gamma-Si3N4 in Fd-3m | vdW-DF-C09 | energy relative to the I-43d structure -37.14 meV/atom